When an O atom (bonded to O, and to Si of the surface; one of 2 alike) of intact adsorbed O3 on Si0.5Ge0.5(100)(2×1) surface with one hydrogen atom bonded to each end of every dimer (coverage 0.82 × 10¹⁴ cm⁻²) is calculated with r2SCAN ΔSCF on r2SCAN+rVV10 geometries (remark: not checked against measurements; one random arrangement of the alloy; at best metastable, as a reacted form is lower; a bond of the surface opens), the initial-state part of the O 1s XPS chemical shift relative to oxygen bonded to one neighboring oxygen in O3 vapor is -1.68 eV.
When interstitial Si in NbSi2 (P6222) is calculated with r2SCAN meta-GGA (remark: not checked against measurements), the effective formation energy at 300 °C and exact stoichiometry is 3.16 eV.
We ran HSE06 hybrid DFT on SrCd2Ga2 intermetallic (I4/mmm, no. 139) (r2SCAN-relaxed structure) and found that its ⟨v_F⟩ is 10.6 ×10⁵ m/s.
We ran r2SCAN+rVV10//rev-vdW-DF2 on the surface reaction Al(CH3)Cl_ads → AlCl_ads + CH3_ads at the Al/Ni-terminated (110) surface of NiAl (remark: this method puts whole depositions too far uphill) and found that its reaction energy relative to isolated adsorbed species, without coadsorbate interactions is 0.43 eV.
We ran LC-ωPBE-D3(BJ)/SMD//B3LYP-D4 on the breaking of the Si-Ge bond in a cluster model of SiGe, SiH3-GeH3, on reaction with HF2⁻ in the aqueous phase (associative pathway, 3 additional explicit waters, etchant concentration 1 mol/L) (remark: this method missed its lab check; no saddle was found, so a constrained structure stands in for it) and found that its Gibbs energy at 25 °C of the second transition state, where the silicon–germanium bond breaks, referenced to infinitely separated reactants is 92.6 kJ mol⁻¹.
When gaseous TiCpF (name: (cyclopentadienyl)fluorotitanium) is calculated with ωB97M-V//ωB97X-D3(BJ) (remark: the singlet is spin-contaminated, so the true gap is probably about twice this), the electronic energy difference (singlet minus triplet) is 0.25 eV.
When antisite disorder in Os2Al3 intermetallic (I4/mmm, no. 139) (long-range order parameter 0.75, where 1 is ordered and 0 random, begun with parallel moments) is calculated with DFT (PBEsol), the typical nearest-neighbour Os–Os separation is 2.75 Å, the typical distance d(Os–Al) to the closest Al atom is 2.52 Å and the typical nearest-neighbour Al–Al separation is 2.66 Å.
When an O atom (bonded to 2 In and 2 Ga; 2.73 Å from the defect) at interstitial H (charge -1; as H on metal; nearest metals Ga at 1.5 Å, Ga at 2.7 Å, In at 2.8 Å, Ga at 3.0 Å and Ga at 3.0 Å) in amorphous In-Ga-Zn oxide (In:Ga:Zn = 1:2:1) is calculated with LAK on r2SCAN geometries (remark: such values missed their lab check; a learned potential made the glass; usually not the lowest form at this charge; includes a lasting rearrangement of the glass), the ¹⁷O quadrupolar coupling constant C_Q is 2.00 MHz.
We ran TASK on C49-titanium disilicide (remark: not checked against measurements) and found that its spin-summed Fermi surface area is 13.4 Å⁻², its ⟨v_F⟩ is 5.42 ×10⁵ m/s and its density of states at the Fermi level is 0.234 states/(eV atom).
We ran r2SCAN+rVV10 on an iridium adatom on rhodium (111) (remark: this method missed its lab check on metal adatoms; functionals disagree on its spin; the slab's magnetism may be an artefact) and found that its E_b of the adatom relative to the free atom (negative = bound) is -5.158 eV.
We ran PBE0-D3(BJ) on the gas-phase reaction CuCp(py) → CuCp + pyridine (py: pyridine) and found that its initial-state Cu-N bond length for the ligand that is lost is 1.887 Å, its Wiberg-Mayer bond order to the leaving group (total) is 0.40, its relaxed force constant of the dissociating bond is 179 N/m, its q_Bader(LG), reactant (LG = leaving group) is 0.06 e and its D_e to unrelaxed fragments is 170 kJ mol⁻¹.
When the reaction Co(CH2CHCH2)(CO)3(g) + Al(CH3)3(g) → CoAl(s) + 3 C2H2(g) + 3 CO(g) + 4 H2(g) is calculated with optB88-vdW//rev-vdW-DF2 (remark: this method missed its lab check, putting depositions too far uphill), the ΔE_elec of reaction is 9.40 eV, the reaction Gibbs energy at 200 °C with all gaseous species at partial pressures of 1 bar is 3.48 eV, the reaction Gibbs energy at 300 °C with all gaseous species at partial pressures of 1 bar is 2.47 eV and the reaction Gibbs energy at 400 °C with all gaseous species at partial pressures of 1 bar is 1.45 eV.